Simulation summary

At the r2SCAN+rVV10 level, SiH4 precursor or gas species adsorbed on hydroxylated anatase TiO2(001), terminal OH site density 4.7/nm² (adsorbed without dissociation, 0.78/nm²) (remark: the real surface's reconstruction is left out) shows a nearest nonbonded approach of adsorbate H to surface Ti of 3.23 Å and a largest Si-H bond length change, adsorbed minus free molecule of 0.004 Å.
At the r2SCAN+rVV10 level, TiN(111) with a full layer of O in place of the next N layer, with adsorbed Mo(C6H6)2 (adsorbed without dissociation, 1.08/nm²) (remark: an idealized termination) shows a nearest nonbonded approach of adsorbate H to surface Ti of 3.04 Å.